compound, space group, case, method, remark, result
monoclinic HfO2, -, "(Sn_Hf–H_i) defect complex, charge 0, spin 1/2, about C1 symmetry, nucleus: O with 1 H at 0.97 Å, 2 Hf at 2.14 to 2.24 Å and 1 Sn at 2.29 Å, 2.29 Å from the atom with the most spin", r2SCAN on HSE06 geometries, this charge is never the stable one; in a test radical the isotropic part was over 25% off the all-electron value, isotropic hyperfine parameter a for ¹⁷O -81.0 MHz; A_dip(¹⁷O) (A∥ = A_iso + 2A_dip) -8.57 MHz
α-quartz SiO2, P3221, "Al on Si's site, charge 0, spin 1/2, about C1 symmetry, nucleus: O with 1 Si at 1.59 Å and 1 Al at 1.69 Å, 2.76 Å from the atom with the most spin", PBEsol on HSE06 geometries, "HSE06, which gave the structure, may spread the hole too far", isotropic hyperfine parameter a for ¹⁷O -2.31 MHz; A_dip(¹⁷O) (A∥ = A_iso + 2A_dip) -14.4 MHz; ¹⁷O nuclear quadrupole coupling e²Qq/h -2.97 MHz; N↑ − N↓ in the atom's Voronoi cell 0.094 electrons
ZnO, -, "(N_O–Vac_Zn) defect complex, charge +1, spin 1, about C1 symmetry, nucleus: O with 1 N at 1.24 Å, part of the defect, 1.24 Å from the atom with the most spin", DD-PBE0 on HSE06 geometries, -, isotropic hyperfine parameter a for ¹⁷O -34.5 MHz; A_dip(¹⁷O) (A∥ = A_iso + 2A_dip) 39.6 MHz; ¹⁷O nuclear quadrupole coupling e²Qq/h -5.79 MHz; N↑ − N↓ in the atom's Voronoi cell 0.856 electrons
corundum (Al2O3), -, "point defect Vac_Al, charge 0, spin 3/2, about C3 symmetry, nucleus: O with 3 Al at 1.87 to 1.94 Å, with the most spin, mean of 3 alike", r2SCAN on HSE06 geometries, the ground state is unsure; in a test radical the isotropic part was over 25% off the all-electron value, isotropic hyperfine parameter a for ¹⁷O -29.8 MHz; A_dip(¹⁷O) (A∥ = A_iso + 2A_dip) -36.7 MHz
monoclinic Ga2O3, -, "point defect Fe_Ga, charge +1, spin 2, on the Ga site with 6 O at a mean 2.00 Å, about C1 symmetry, nucleus: O with 1 Fe at 1.87 Å and 2 Ga at 1.88 Å, 1.87 Å from the atom with the most spin", PBEsol on HSE06 geometries, the ground state is unsure, isotropic hyperfine parameter a for ¹⁷O -6.63 MHz; A_dip(¹⁷O) (A∥ = A_iso + 2A_dip) -3.55 MHz; ¹⁷O nuclear quadrupole coupling e²Qq/h 5.87 MHz; N↑ − N↓ in the atom's Voronoi cell 0.108 electrons